Calculated properties

orthorhombic Fe2RbF6 in Imma / r2SCAN / magnetic moment 0.00 Bohr magnetons per atom
TlVF3 in P63/mmc / r2SCAN+U / magnetic moment 0.00 Bohr magnetons per atom
Rb4BaU3O12 in Fmm2, no spin / r2SCAN+rVV10 / rigidity modulus 24 GPa / Young modulus 64 GPa
6H-Fe2Ba3TeO9 / r2SCAN+U / E_f -2.29 eV/atom
monoclinic MgH2SO4F2 in P21/c / HSE06+D3 / computed band-gap energy 8.49 eV
tetragonal Tc2W2NaK3O12 in I-42d / r2SCAN+rVV10 / E_f -2.19 eV/atom
Li2Y3Al9 in Immm / PBE / E_f -0.37 eV/atom
MoPt2-type Pt2V / r2SCAN / magnetic moment 0.00 Bohr magnetons per atom